Calculated properties

- the reaction CH3CH2I* → CH2CH2I* + H* on Ru(0001) precovered with 0.6 cymene per nm², 1.59 nm² cell, cymene: p-cymene: rev-vdW-DF2 (remark: the saddle is mainly another motion than the bond's breaking; a reactant or product has no intact minimum; further bonds break past the saddle) C-H separation at the saddle point for the dissociating bond 1.17 Å, magnitude of the imaginary vibrational wavenumber at the saddle point, slab kept rigid 97 1/cm, Q_ads^TS (Bader, net) -0.06 e, ZPE correction to Ea,fwd -0.09 eV
- reaction Ir(C2H4)2(acac)* + O* → Ir(CH3C(O)CC(CH3)O)(C2H4)2* + OH* on Ir(111) precovered with 7.4 O per nm², 1.61 nm² cell, acac: acetylacetonate: rev-vdW-DF2 C-H separation at the saddle point for the dissociating bond 1.43 Å, length of the forming H-O bond in the transition state 1.16 Å, magnitude of the imaginary vibrational wavenumber at the saddle point, slab kept rigid 1077 1/cm, Q_ads^TS (Bader, net) -0.34 e, ZPE correction to Ea,fwd -0.17 eV